With r2SCANh, we obtain for neutral Vac_Rh in spinel MnRh2O4 (28-atom cell) a calculated largest E_g near the Fermi energy of 0.861 eV and a calculated HOMO-LUMO gap of 0.000 eV.

With PW91, we obtain for YHfC4 (space group Pmmm) an electronic density of states near the Fermi level (within about 0.4 eV) of 0.198 states/eV per atom.

Calculations on P_Ge (next to 1 Pb and 3 Si) in PbSi2Ge3 (space group P3m1) (under +0.75% of biaxial strain in the (0001) plane ({111} on the underlying cubic axes), 1 in 12) with PBE yield a cell length a of 4.157 angstrom, a c-axis length of 10.24 angstrom, a mean dopant-site bond length (CN = 4) of 2.537 angstrom and an atomic volume change ΔΩ/Ω_0 of -0.513 %.

Calculations on scandia (space group R-3c) with PBEsol yield a cell length a of 5.314 angstrom, a c-axis length of 14.13 angstrom, a mass density of 3.977 g cm⁻³, a mean nearest-neighbour distance of 2.058 angstrom and a smallest interatomic separation of 2.058 angstrom. In experiments on Sc2O3 (body-centred cubic, Ia-3), the density is 3.864 g/cm³.

With PBE+D3, we obtain for neutral Vac_Ga in ordered In0.5Ga0.5Se (space group R3m) (28-atom cell) a calculated largest E_g near the Fermi energy of 0.785 eV and a calculated HOMO-LUMO gap of 0.000 eV.

Calculations on the (101) surface of ThCr2Si2-type BaRu2As2 (space group I4/mmm) (4.0 Å film) with PBE yield an electron affinity χ of 4.14 eV.

With PBEsol, we obtain for neutral Vac_O in zinc oxide (space group I4/mmm) (under -0.8% of biaxial strain in the (001) plane, 32-atom cell) a mean outward relaxation of the nearest neighbours around the defect of -0.076 angstrom and a max. displacement of host atoms of 0.084 angstrom.

With PBE+D3(BJ), we obtain for the (101) surface of ZnGa2S4 (space group I-42m) (9.3 Å film) (remark: doubtful: it includes the strain energy of another functional's geometry) a surface energy per unit area of 0.84 J/m^2.